Computed values

low-cristobalite SiO2(101) (single-silanol coverage: 4.9 nm⁻²), band of the O-H stretch of OH bonded to Hf (the lower in wavenumber of 2 such; one mode per cell) at the reacting site after the step Hf-O-H* + SiH(NMe2)3 → Hf-O-SiH(NMe2)2* + HNMe2 (earlier: HfCl4 binds at O-H and loses Cl as HCl, then H2O replaces the grafted group's Cl with OH, releasing HCl (three times)), A_cell = 1.6 nm² by rev-vdW-DF2 (remark: the product may have lower forms) -> mean bond length ⟨r⟩ of the stretching bonds 0.972 angstrom